{"compound": "HfSiO4", "space_group": "I41/amd", "system": "F on O's site next to Ti on Hf's site, charge +1, atom: Hf with 7 O at 2.04 to 2.33 Å and 1 F at 2.22 Å, 2.2 Å from the defect", "method": "PBEsol ΔSCF on r²SCAN geometries", "remark": "such values missed their lab check, which had only other elements; the frozen core may make Hf's shifts 10 to 20% too large", "Hf 4f core-electron binding energy shift (ΔCEBE) relative to the pristine lattice [eV]": 0.53}
{"compound": "HfO2/SiO2/Si(001)", "system": "Hf atom (bonded to 6 O at 1.98 to 2.44 Å; 2.5 Å from the defect's centre; 1.3 Å into the amorphous HfO2 from the SiO2/HfO2 interface nearest the channel's upper face) at an O vacancy (charge 0; 0.1 Å into the amorphous HfO2 from the SiO2/HfO2 interface nearest the channel's upper face) in a stack", "method": "HSE06 ΔSCF", "remark": "atoms' shifts narrowly missed their lab check; one small model of the interface; includes a wider rearrangement of the stack; atoms move off their sites; without the defect, a final state kept from drawing electrons into an empty level; a final state kept from drawing electrons into an empty level; the frozen core made Hf's shifts 21% too large in test molecules", "ΔEB(Hf 4f) relative to the same atom in the defect-free system [eV]": 0.34}